a collision-limit estimate on r²SCAN-D4//PBE0-D3(BJ) with Lindemann falloff gives the gas-phase reaction Al(C2H5)I2 → AlI2 + C2H5 (remark: not checked against measurements) a lg(k_upper / s⁻¹) at 300 °C, 100 Pa of N2 of -6.4.

a collision-limit estimate on ωB97M-V//PBE0-D3(BJ) with Lindemann falloff gives the gas-phase reaction HCHO → HCO + H (remark: not checked against measurements) a lg(k_upper / s⁻¹) at 300 °C, 100 Pa of N2 of -22.2.

a collision-limit estimate on ωB97M-V//PBE0-D3(BJ) with Lindemann falloff gives the gas-phase reaction AlH2Cl → AlH2 + Cl (remark: not checked against measurements) a lg(k_upper / s⁻¹) at 300 °C, 100 Pa of N2 of -33.5.

transition-state theory on PBE0-D3(BJ) with Lindemann falloff gives the gas-phase reaction Al(CH2CHCH2)Cl2 → AlHCl2 + CH2CCH2 (remark: the same calculation in ωB97M-V missed its lab check on main-group rates; a bond opens before this saddle, over an unknown barrier) a lg(k_upper / s⁻¹) at 300 °C, 100 Pa of N2 of -4.4.

a collision-limit estimate on PBE0-D3(BJ) with Lindemann falloff predicts that the gas-phase reaction IrH(PF3)4 → IrH(PF3)3 + PF3 (remark: not checked against measurements) has a lg(k_upper / s⁻¹) at 300 °C, 100 Pa of N2 of 4.3.

a collision-limit estimate on ωB97M-V//PBE0-D3(BJ) with Lindemann falloff predicts that the gas-phase reaction SiF4 → SiF3 + F (remark: not checked against measurements) has a lg(k_upper / s⁻¹) at 300 °C, 100 Pa of N2 of -44.6.

a collision-limit estimate on PBE0-D3(BJ) with Lindemann falloff gives the gas-phase reaction Al(CH3CH(CH2)CH3)3 → Al(CH3CH(CH2)CH3)2(CH3CHCH2) + CH3 (remark: not checked against measurements) a lg(k_upper / s⁻¹) at 300 °C, 100 Pa of N2 of -8.2.

a collision-limit estimate on ωB97M(2)//PBE0-D3(BJ) with Lindemann falloff predicts that the gas-phase reaction SiH3OCH3 → SiH2OCH3 + H (remark: not checked against measurements) has a lg(k_upper / s⁻¹) at 300 °C, 100 Pa of N2 of -18.3.

a collision-limit estimate on ωB97M(2)//PBE0-D3(BJ) with Lindemann falloff predicts that the gas-phase reaction AlH2(EtCp) → AlH2 + EtCp (remark: not checked against measurements) has a lg(k_upper / s⁻¹) at 300 °C, 100 Pa of N2 of -12.3.

a collision-limit estimate on CCSD(T)//PBE0-D3(BJ) with Lindemann falloff gives the gas-phase reaction Al(CH3CH(CH2)CH3)2(CH2CHCH2) → Al(CH3CH(CH2)CH3)2 + CH2CHCH2 (remark: not checked against measurements; the program warned about an electronic state) a lg(k_upper / s⁻¹) at 300 °C, 100 Pa of N2 of -6.4.

a collision-limit estimate on CCSD(T)//PBE0-D3(BJ) with Lindemann falloff gives the gas-phase reaction Pt(acac)2 → Pt(CH3C(O)CHCO)(acac) + CH3 (acac: acetylacetonate) (remark: not checked against measurements) a lg(k_upper / s⁻¹) at 300 °C, 100 Pa of N2 of -10.7.

transition-state theory on ωB97M(2)//ωB97M-V with Lindemann falloff gives the gas-phase reaction Ni(Me-amd)2 → NiH(Me-amd) + CH3NC(CH3)NCH2 (Me-amd: N,N'-dimethylacetamidinate) (remark: the same calculation in ωB97M-V missed its lab check on main-group rates; the saddle lies below the separated products; far from the other functionals; a ground state's spin is unsure; a bond opens before this saddle, over an unknown barrier; the products need a change of spin) a lg(k_upper / s⁻¹) at 300 °C, 100 Pa of N2 of -8.2.

a collision-limit estimate on r²SCAN-D4//PBE0-D3(BJ) with Lindemann falloff predicts that the gas-phase reaction MoOBr2 → MoBr2 + O (remark: not checked against measurements) has a lg(k_upper / s⁻¹) at 300 °C, 100 Pa of N2 of -45.0.

a collision-limit estimate on r²SCAN-D4//PBE0-D3(BJ) with Lindemann falloff predicts that the gas-phase reaction CH3N(CH3)CH2CH2NCH2 → CH3N(CH3)CH2CH2 + CH2N (remark: not checked against measurements) has a lg(k_upper / s⁻¹) at 300 °C, 100 Pa of N2 of -4.6.

a collision-limit estimate on CCSD(T)//PBE0-D3(BJ) with Lindemann falloff gives the gas-phase reaction AlH2I → AlH2 + I (remark: not checked against measurements) a lg(k_upper / s⁻¹) at 300 °C, 100 Pa of N2 of -19.8.

a collision-limit estimate on PBE0-D3(BJ) with Lindemann falloff gives the gas-phase reaction CF2O → CFO + F (remark: not checked against measurements) a lg(k_upper / s⁻¹) at 300 °C, 100 Pa of N2 of -32.9.

a collision-limit estimate on ωB97M-V//PBE0-D3(BJ) with Lindemann falloff gives the gas-phase reaction CH2CHCHCCCH2 → CH2CCHCCCH2 + H (remark: not checked against measurements) a lg(k_upper / s⁻¹) at 300 °C, 100 Pa of N2 of -16.7.

a collision-limit estimate on CCSD(T)//PBE0-D3(BJ) with Lindemann falloff predicts that the gas-phase reaction ZrCl3 → ZrCl2 + Cl (remark: not checked against measurements; a ground state's spin is unsure) has a lg(k_upper / s⁻¹) at 300 °C, 100 Pa of N2 of -32.1.

a collision-limit estimate on PBE0-D3(BJ) with Lindemann falloff gives the gas-phase reaction SiCl3OCH(CH2N(CH3)2)(CH3) → CH3N(CH2)CH3 + SiCl3OCHCH3 (remark: not checked against measurements) a lg(k_upper / s⁻¹) at 300 °C, 100 Pa of N2 of -7.4.

transition-state theory on CCSD(T)//PBE0-D3(BJ) with Lindemann falloff gives the gas-phase reaction AlH2(EtCp) → AlH2(CH3) + cyclo[C(CH2)CHCHCHCH] (remark: the same calculation in ωB97M-V missed its lab check on main-group rates; a bond opens before this saddle, over an unknown barrier) a lg(k_upper / s⁻¹) at 300 °C, 100 Pa of N2 of -5.9.

transition-state theory on ωB97M(2)//PBE0-D3(BJ) with Lindemann falloff predicts that the gas-phase reaction Al(EtCp)(CH3)2 → AlH(CH3)2 + cyclo[C(CHCH3)CHCHCHCH] (remark: the same calculation in ωB97M-V missed its lab check on main-group rates; the saddle lies below the separated products; a bond opens before this saddle, over an unknown barrier) has a lg(k_upper / s⁻¹) at 300 °C, 100 Pa of N2 of -2.9.

a collision-limit estimate on CCSD(T)//PBE0-D3(BJ) with Lindemann falloff predicts that the gas-phase reaction SiH2Br2 → SiH2Br + Br (remark: not checked against measurements) has a lg(k_upper / s⁻¹) at 300 °C, 100 Pa of N2 of -20.0.

a collision-limit estimate on CCSD(T)//PBE0-D3(BJ) with Lindemann falloff predicts that the gas-phase reaction AlClF2 → AlF2 + Cl (remark: not checked against measurements) has a lg(k_upper / s⁻¹) at 300 °C, 100 Pa of N2 of -30.2.

a collision-limit estimate on CCSD(T)//PBE0-D3(BJ) with Lindemann falloff gives the gas-phase reaction AlH2(CH3CH(CH3)O) → AlH(CH3CH(CH3)O) + H (remark: not checked against measurements) a lg(k_upper / s⁻¹) at 300 °C, 100 Pa of N2 of -15.6.